First-principles data

## amorphous In-Zn oxide (In:Zn = 2:1), O atom (bonded to 4 In; 3.48 Å from the defect) at an O vacancy (charge 0; the missing O was bonded to 3 In and 1 Zn; nearest metals In at 1.6 Å, Zn at 1.8 Å, In at 2.0 Å, In at 2.9 Å and In at 3.7 Å)
DFT (r2SCAN) results
remark: not checked against measurements; a learned potential made the glass; includes a lasting rearrangement of the glass; with the core hole its sign may differ
initial-state O 1s binding-energy shift (relative to its element's mean in the defect-free film): 0.24 eV
initial-state O 1s binding-energy shift (relative to the same atom without the defect): 0.12 eV

## CHOH on chd-precovered Ru(0001) (1.9 chd/nm²), 1.59 nm² cell, chd: 1,3-cyclohexadiene
RPBE//rev-vdW-DF2 results
remark: the same calculation in rev-vdW-DF2 missed its lab check on clean surfaces; an adsorbed state may be short-lived; the clean surface's cell may differ in width
change in adsorption energy from the clean surface (positive if weaker): 0.16 eV

## 3C-SiC (F-43m) containing 1.5×10²¹ cm⁻³ of substitutional Zn_Si (3.12% of the Si sublattice), periodic array of neutral dopants, at the undoped r2SCAN lattice, no spin-orbit coupling
HSE06 on r²SCAN geometries results
remark: not checked against measurements
calculated band gap of the undoped host: 2.223 eV

## wurtzite GaN in P63mc, Al on Ga's site next to Si on Ga's site, charge +1, Cs symmetry, local vibrational mode: the 9th highest of 9 found about its light atoms, in a phonon gap
DFT (r2SCAN) results
remark: further local modes may be missing
share of the mode's kinetic energy (on an N 1.78 Å from the defect's Si, the 3rd highest in share of 3 such): 0.02
angle of the motion from the c axis (for the defect's Al): 70 degrees

## monoclinic HfO₂ (1̄11) slab, initially bare and then modified by exchanging O for 2 Br (3.1 per nm²), recoil ejection of HfBr2 from the surface, kick along the outward normal to the group HfBr2 as a whole with ligands that it shared with its neighbours, which has 4 Hf-O and 3 Br-Hf bonds to the surface and whose Hf lies 2.50 Å below the highest atom, 1.31 nm² cell at 0 K, one trajectory after a recoil of 30.62 eV, the departing fragment being the kicked atoms with any ligands that hung on them, less any that have broken away
r²SCAN molecular dynamics results
force pulling the departing fragment back (at 312.98 fs): -0.03 eV/Å

## Si(100)-(2×1), with one F on each dimer atom, etch step (*Si)SnF3 + F(g) → *Si• + SnF4(g) (F• breaking the last Sn-Si back bond, from the Sn side; once the site has reacted with 2 F2; Sn in place of the reacting Si atom), 1.18 nm² cell
rev-vdW-DF2//r²SCAN+rVV10 results
remark: not checked against measurements
reaction energy (from the separated reactants to the separated products): -2.45 eV

## tetragonal rutile tin(IV) oxide, iron incorporated on the tin sublattice, charge -1, 5 unpaired electrons, no free-carrier scattering, 1e20 defects/cm³, averaged over directions
r²SCAN + T-matrix and Boltzmann transport results
remark: this method missed its lab check on dopants that give free carriers; leaves out scattering by the defect's spin or reorientation
lattice thermal conductivity at 300 K (with only the defect's mass change): 42.7 W/(m K)

## a-In-Ga-O (cation ratio In:Ga = 1:2), Ga atom (bonded to 4 O; 3.72 Å from the defect) at an O vacancy holding one H (charge +1; as H on metal; the missing O was bonded to 2 In and 1 Ga; nearest metals Ga at 1.7 Å, In at 2.1 Å, In at 2.3 Å, Ga at 3.4 Å and Ga at 3.5 Å)
HSE06 on r²SCAN geometries results
remark: such values missed their lab check; a learned potential made the glass
quadrupole coupling C_Q of ⁷¹Ga: 22.6 MHz

## ordered AlSb₀.₁₂₅As₀.₈₇₅ in F4̄3m, #216, carbon incorporated on the aluminum sublattice, an ordered alloy, on the 16e site with 3 As + 1 Sb neighbours at a mean 2.49 Å
DD-RSH-CAM results
remark: this method missed its lab check
highest stable charge: 1 e
lowest stable charge: -1 e

## copper dialuminide in I4/mcm, #140, freestanding 3.11 nm thick membrane with (110) surface orientation, made, 29 atomic layers, both faces Al-terminated and cut 1.35 Å above the next Al layer, with 4.9 H atoms/nm² adsorbed in an ordered layer on the top face, 300 K, current along [001], by projection on atomic spheres
DFT (r2SCAN) results
share of the ballistic conductance (layer 6 from the top, Al): 1.5 %
share of the ballistic conductance (layer 7 from the top, Cu): 7.4 %
share of the ballistic conductance (layer 8 from the top, Al): 1.5 %
share of the ballistic conductance (layer 9 from the top, Al): 3.1 %
share of the ballistic conductance (layer 10 from the top, Al): 1.6 %
share of the ballistic conductance (layer 11 from the top, Cu): 7.9 %

## SiFN(CH₃)₂* dissociation into N(CH₃)₂* and SiF* on the Co/Si-terminated CoSi₂(110) surface
harmonic transition-state theory on optB88-vdW//rev-vdW-DF2 results
remark: the same calculation in rev-vdW-DF2 missed its lab check on barriers
log10 of the backward rate constant in s⁻¹ (300 °C, per site at unit coverages): 4.6

## amorphous In-Ga-Zn-O (In:Ga:Zn = 1:4:1), O atom (bonded to 2 In and 1 Ga; 3.02 Å from the defect) at an O vacancy holding one H (charge +1; as H on metal; the missing O was bonded to 3 Ga; nearest metals Ga at 1.8 Å, Ga at 2.0 Å, Ga at 2.5 Å, Ga at 3.4 Å and In at 3.6 Å)
DFT (r2SCAN) results
remark: not checked against measurements; a learned potential made the glass; without the cell's charged background, about 0.2 eV higher per unit of positive charge; with the core hole its sign may differ
initial-state O 1s binding-energy shift (relative to its element's mean in the defect-free film): 0.11 eV
initial-state O 1s binding-energy shift (relative to the same atom without the defect): 0.19 eV

## clean TiN(100), etch step O3(g) → O (on 1 Ti) + O2 (on 2 Ti) (O3 breaking its O-O bond), 1.16 nm² cell
r²SCAN+rVV10 results
Bader charge of the reacting Ti atom at the transition state: 2.01 e

## monoclinic ZrO2 in P21/c, Ga on Zr's site next to a vacancy of O, charge +2, spin 1/2, on the O site with 3 Zr at a mean 2.09 Å, about C1 symmetry, nucleus: O with 1 Ga at 1.97 Å and 2 Zr at 2.18 to 2.68 Å, with the most spin
hybrid DFT (HSE06) results
isotropic ¹⁷O hyperfine coupling a: -53.4 MHz
axial ¹⁷O hyperfine coupling b (A∥ = a + 2b): -127 MHz
quadrupole coupling eQVzz/h of ¹⁷O: -12.8 MHz
field-gradient asymmetry η: 0.32
net spin on the atom (in its Voronoi cell): 0.846 electrons
net s spin on the atom (in its PAW sphere): 0.013 electrons

## HfZrO4 in Pc, Al on Zr's site next to Y on Hf's site, polar orthorhombic phase, Hf and Zr in alternate (001) planes, charge -1, spin 1/2, about C1 symmetry, nucleus: O with 1 Al at 2.00 Å, 1 Zr at 2.06 Å and 1 Hf at 2.17 Å, 2.47 Å from the atom with the most spin
hybrid DFT (HSE06) results
remark: this charge is never the stable one
principal ¹⁷O hyperfine value (smallest in size): -5.61 MHz
principal ¹⁷O hyperfine value (middle in size): -6.02 MHz
principal ¹⁷O hyperfine value (largest in size): -55.4 MHz
core-polarization part of the isotropic ¹⁷O hyperfine coupling: 13.8 MHz

## bixbyite In2O3 in Ia-3, Mo on In's site next to N on O's site, charge +1, spin 1/2, on the In site with 6 O at a mean 2.19 Å, about C1 symmetry, nucleus: Mo with 1 N at 1.76 Å and 5 O at 1.99 to 2.21 Å, part of the defect and with the most spin
hybrid DFT (HSE06) results
remark: not checked against measurements
quadrupole coupling eQVzz/h of ⁹⁵Mo: -2.67 MHz
field-gradient asymmetry η: 0.56

## wurtzite zinc monoxide in P6₃mc, #186, strontium incorporated on the zinc sublattice, neutral, 1e20 defects/cm³, averaged over directions
r²SCAN + T-matrix and Boltzmann transport results
remark: this method missed its lab check
lattice thermal conductivity at 300 K (free paths limited by boundaries to 20 nm): 9.32 W/(m K)
lattice thermal conductivity at 300 K (free paths limited by boundaries to 100 nm): 16.0 W/(m K)
lattice thermal conductivity at 300 K (free paths limited by boundaries to 1000 nm): 22.6 W/(m K)

## titanium disilicide in Cmcm, #63, Li impurity, rich limits set by the pure elements or spontaneous vacancies, ignoring other compounds
PBEsol on r²SCAN geometries results
remark: the same calculation in r2SCAN missed its lab check
equilibrium activation energy of diffusion by Si vacancies, from its most stable site (Ti-rich): 0.95 eV
equilibrium activation energy of diffusion by Si vacancies, from its most stable site (Si-rich): 2.07 eV

## OH-terminated anatase TiO₂(001) (4.7 terminal OH nm⁻²), O atom (in Br2HOTi; bonded to H and Ti, and to Ti of the surface) of the adsorbed product of the step O-TiBr3* + H2O → O-TiBr2(OH)* + HBr (earlier: TiBr4 binds at O-H and loses Br as HBr), coverage 0.78 per nm²
PBEsol ΔSCF on r²SCAN+rVV10 geometries results
remark: its lab check passed, but had no case like this; the real surface's full reconstruction is left out; the product may have lower forms
core-level O 1s binding energy (from the vacuum level of the adsorbate-free surface, calibrated to one measured line): 537.24 eV
core-level O 1s binding-energy shift (relative to the substrate's own line): 1.55 eV

## formation of CoH(PF₃)₃* and PF₃* from CoH(PF₃)₄* on the Co/Si-terminated (100) facet of CoSi already carrying 15.4 Si adatoms per nm², 1.56 nm² cell
optB88-vdW//rev-vdW-DF2 results
remark: the same calculation in rev-vdW-DF2 missed its lab check on clean surfaces' barriers; the layer is metastable; a lower path, on which other bonds change too, may exist
activation barrier from the adsorbed reactant: 1.42 eV
reverse activation barrier from the separately adsorbed products: 1.92 eV
energy of the transition state relative to the gas-phase reactant: 0.53 eV

## reaction H2O* + O* → 2 OH* on Ru/Si-terminated CsCl-type RuSi(110) precovered with 14.4 Si per nm², 0.97 nm² cell
r²SCAN+rVV10//rev-vdW-DF2 results
remark: not checked against measurements; the surface itself rearranges; an adsorbed state may be short-lived
reaction energy (each species adsorbed separately): -0.21 eV

## 2H-MoTe2 (P63/mmc) with Br on 1% of the Te sites (2.6×10²⁰ cm⁻³), bulk layered crystal, periodic array of neutral dopants, at the undoped r2SCAN+rVV10 lattice, site symmetry m
r²SCAN+rVV10 results
remark: not checked against measurements; another form is close in energy, and other methods may prefer it
mean nearest-neighbor distance of Br: 2.657 Å
shortest nearest-neighbor distance of Br: 2.627 Å
longest nearest-neighbor distance of Br: 2.672 Å
displacement of Br from the lattice site: 0.16 Å
magnetic moment per dopant: 1 μB
mean nearest-neighbor distance of the replaced atom in the undoped host: 2.722 Å

## non-crystalline Zn₂SiO₄, reaction Si-O + H2 → Si-H + H-O of one molecule with one Si-O bond, at one 1.62 Å bond picked for a low transition state, with the attacked Si bonded to 4 O, and the leaving O to 1 Si and 2 Zn at angles of 120° and 141° to the bond
r²SCAN+rVV10 results
remark: a learned potential made the glass
zero-point correction to the energy of the molecule beside the bond before it reacts (relative to the free gas and the empty glass): 0.15 eV

## 4H-carborundum, barium incorporated on the carbon sublattice, 4H polytype, hexagonal (h) C site, charge +2, 2 unpaired electrons, no free-carrier scattering, 1e20 defects/cm³, averaged over directions
r²SCAN + T-matrix and Boltzmann transport results
remark: this method missed its lab check on dopants that give free carriers; the defect's scattering is probably a little low; leaves out scattering by the defect's spin or reorientation
reduction of the lattice thermal conductivity at 300 K: 70 %
added thermal resistivity at 300 K: 5.3 m K/kW